Calculated properties

PBEsol on r2SCAN+rVV10 geometries gives rock-salt MgO with 2 Hf for Mg and 2 Mg vacancies in 16 formula units (lowest arrangement found, stress-free, space group C2/m, pseudocubic axes a ≤ b ≤ c) (remark: not checked against measurements) a mean Born effective charge of O along a of -2.10 e, a mean Born effective charge of O along b of -2.07 e and a mean Born effective charge of O along c of -2.07 e.